Calculations on CeHf3O8 (P-1) with r2SCAN yield an elastic constant (C45) of 5.3 GPa, an elastic constant (C46) of 4.9 GPa and an elastic constant (C56) of 17.3 GPa.
With r2SCAN, we obtain for Tutton's salt Cs2Mg(SO4)2·6H2O an elastic constant (C46) of -0.3 GPa.
With r2SCAN, we obtain for silver hexafluoroaluminate (Ag3AlF6) (C2/m) an elastic constant (C46) of -1.8 GPa.
With r2SCAN, we obtain for Sr6In2N (Fm-3m) an elastic constant (C11) of 39.1 GPa, an elastic constant (C12) of 19.9 GPa and an elastic constant (C44) of 24.2 GPa.